Calculated properties

Ti3C2Ge (P63/mmc), Sn substituting for Ge, 1 in 8 / r²SCAN / density of states within about 0.4 eV of the Fermi level 0.300 states/eV per atom
C1 Ge3 Si4 (P-43m, #215) / GFN1-xTB (tight binding) / density of states within about 0.4 eV of the Fermi level 0.168 states/eV per atom / highest zone-centre vibration of the computed cell 428.7 cm⁻¹ / energy of mixing from SiGe and SiC in the F-43m structure 138.2 meV/atom
Zr2InC MAX phase (P63/mmc) / r²SCAN+rVV10 / density of states within about 0.4 eV of the Fermi level 0.285 states/eV per atom
Ge5 Sn3 (Pmc2_1, #26) / PBE / density of states within about 0.4 eV of the Fermi level 0.092 states/eV per atom
A15 Ti3Ir / PBE / density of states within about 0.4 eV of the Fermi level 1.331 states/eV per atom
N2 V1 W1 (P6_3/mmc, #194) / PBE / density of states within about 0.4 eV of the Fermi level 0.301 states/eV per atom
Si1 Sn1 (Pmma, #51), point defect S_{Sn}, 1 in 16 / PBE / density of states within about 0.4 eV of the Fermi level 0.151 states/eV per atom
C15 ZrV2 (Fd-3m, #227), point defect Sc_{Zr}, 1 in 8 / SCAN (remark: doubtful) / density of states within about 0.4 eV of the Fermi level 1.785 states/eV per atom
Mo1 N2 W1 (P3m1, #156), point defect B_{i}^{0}, 36-atom cell / r²SCAN / density of states within about 0.4 eV of the Fermi level 0.534 states/eV per atom
rock-salt TaC, point defect O_{i}^{0}, 32-atom cell / LDA / density of states within about 0.4 eV of the Fermi level 0.292 states/eV per atom
Al6 Zn1 (R-3m, #166) / PBE / density of states within about 0.4 eV of the Fermi level 0.373 states/eV per atom
hcp Zn(10-10) surface (P6_3/mmc, #194), 9.1 Å film / PBE+D3 / density of states within about 0.4 eV of the Fermi level 0.315 states/eV per atom
TiMoS2Se2 (P-6m2), Br substituting for S, 1 in 8 / PBE+D3(BJ) / density of states within about 0.4 eV of the Fermi level 0.419 states/eV per atom
Ge4 Si3 Sn1 (R3m, #160), point defect As_{Ge} (site 2 of 4), 25% As / AM05 / density of states within about 0.4 eV of the Fermi level 0.242 states/eV per atom
Se4 Sn1 Ti1 (P-3m1, #164), point defect Br_{Se} (next to 3 Ti), 1 in 16 / r²SCAN+rVV10 / density of states within about 0.4 eV of the Fermi level 0.236 states/eV per atom
As2 Nb1 (I4/mmm, #139) / r²SCAN / density of states within about 0.4 eV of the Fermi level 0.456 states/eV per atom
La1 Ni1 Zn1 (P31m, #157) / PBEsol / density of states within about 0.4 eV of the Fermi level 0.681 states/eV per atom
CoPt3Si4 (Pm), neutral Si vacancy (next to 1 Co and 5 Pt), 32-atom cell / r²SCAN+rVV10 / density of states within about 0.4 eV of the Fermi level 0.259 states/eV per atom
ScTiH4 (R-3m), Nb substituting for Ti, 1 in 4 / PBEsol / density of states within about 0.4 eV of the Fermi level 0.333 states/eV per atom
Cl1 Y1, point defect S_{Cl} in a sheet, 5.56% S / PBEsol / density of states within about 0.4 eV of the Fermi level 1.101 states/eV per atom
As3 Ga1 Ti2 (P-6m2, #187) / PBE / density of states within about 0.4 eV of the Fermi level 0.492 states/eV per atom
Al6 Nb1 W1 (P4/mmm, #123), point defect Zn_{Al} (next to 8 Al and 4 W), 8.33% Zn / LAK / density of states within about 0.4 eV of the Fermi level 0.252 states/eV per atom
Co1 Ni1 Si4 (P4/mmm, #123), point defect Fe_{Co}, 1 in 4 / PBE / density of states within about 0.4 eV of the Fermi level 0.243 states/eV per atom
Al5 Zn2 (C2/m, #12), point defect Zn_{i}^{0}, 35-atom cell / LDA / density of states within about 0.4 eV of the Fermi level 0.361 states/eV per atom
Ti (Fm-3m, #225) / PBE / density of states within about 0.4 eV of the Fermi level 1.619 states/eV per atom
Cu2 F1 N1 (P-4m2, #115), point defect C_{N}, 12.5% C / PBE / density of states within about 0.4 eV of the Fermi level 0.358 states/eV per atom
Hf5 Se6 Te4 (P3m1, #156) / LDA / density of states within about 0.4 eV of the Fermi level 0.204 states/eV per atom
MnP-type NiSi (Pnma), As substituting for Si, 25% As / PBEsol / density of states within about 0.4 eV of the Fermi level 0.369 states/eV per atom
Ge1 Si7 (R3, #146) / GFN1-xTB (tight binding) / density of states within about 0.4 eV of the Fermi level 0.230 states/eV per atom
Ag1 I4 Sb1 (P3m1, #156) / PBE+D3(BJ) (remark: doubtful: the average over energy may be far from the value at the Fermi level itself, and can even change the other way) / density of states within about 0.4 eV of the Fermi level 0.440 states/eV per atom
Fe2CoNi (P4/mmm) / PBEsol / density of states within about 0.4 eV of the Fermi level 1.072 states/eV per atom / spin polarisation near the Fermi level -70.33 % / largest spin moment on one atom 2.802 μB
fluorite-type CoSi2 (Fm-3m), Zn substituting for Co, 1 in 8 / r²SCAN / density of states within about 0.4 eV of the Fermi level 0.226 states/eV per atom